Crystal & Symmetry & Method & Remark & Formation energy per atom [eV atom⁻¹] \\
\hline
TiNbPd$_{4}$ & #47 & HSE & doubtful: it includes the strain energy of another functional's geometry & -0.6 \\
Hf$_{2}$PtNi & #38 & SevenNet-0 (machine-learned potential) & - & -0.8 \\
HfZrSnS$_{6}$ & #149 & rVV10 & - & -1.2 \\
ZrTiPd$_{2}$Cu$_{2}$In$_{2}$ & #115 & GGA-PBEsol & - & -0.4 \\
RbCu$_{3}$S$_{2}$ & #12 & PET-OMat-S (machine-learned potential) & - & -0.5 \\
shirokshinite (KNaMg$_{2}$Si$_{4}$O$_{10}$F$_{2}$) & - & HSE & - & -3.0 \\
Na$_{6}$AgAuO$_{2}$ & #187 & HSE & - & -0.6 \\
In2Ga2AsSb3 & Pmm2 & GGA-PBEsol & - & -0.1 \\
Ti$_{4}$CSb$_{2}$N & #164 & GGA-PBEsol & - & -1.0 \\
Ca$_{2}$AuPd & #123 & GGA-PBEsol & - & -0.7 \\
hafnium germanate (HfGeO$_{4}$) & #31 & r²SCAN & - & -2.5 \\
WCo2Ni & P4/mmm & DFT-LDA & doubtful: it includes the strain energy of another functional's geometry & -0.1 \\
In3Ga2Al2P7 & I-4m2 & PET-MAD-S 1.6+D3(BJ) (machine-learned potential) & - & -0.5 \\
TaMo$_{4}$ & #166 & PET-OMat-S (machine-learned potential) & - & -0.1 \\
ZnIn$_{2}$SnN$_{4}$ & #25 & PET-OMat-S (machine-learned potential) & - & 0.1 \\
LaN2 & C2/c & SevenNet-0 (machine-learned potential) & - & -0.9 \\